DFT results

When the initial uptake of bis(ethylbenzene)molybdenum after the inhibitor pyridine (100 Pa; a full layer wherever it stays) on clean Mo(110) vs. amorphous SiO2 with 4.1 OH/nm² (precursor at 10 Pa) is calculated with transition-state theory on optB88-vdW//r²SCAN+rVV10 (no better than guessing on published processes) (remark: r2SCAN+rVV10 missed its lab check on sticking probabilities; first steps on ideal surfaces, not a film's selectivity; one patch of a glass that a learned potential made; the limits are for a further step that takes 1 s or no time; the slab has a lower form; this approach missed its lab check on selectivity; uptake on Mo(110) may be too high; uptake on SiO2 is rough), the lower limit of log_10[R_uptake(Mo(110))/R_uptake(SiO2)] at 150 °C is -16.5, the lower limit of log_10[R_uptake(Mo(110))/R_uptake(SiO2)] at 250 °C is -12.5, the lower limit of log_10[R_uptake(Mo(110))/R_uptake(SiO2)] at 350 °C is -10.6, the upper end of the range of log10(rate on Mo(110) / rate on SiO2) for uptake at 150 °C is -13.4, the upper end of the range of log10(rate on Mo(110) / rate on SiO2) for uptake at 250 °C is -8.3 and the upper end of the range of log10(rate on Mo(110) / rate on SiO2) for uptake at 350 °C is -4.7.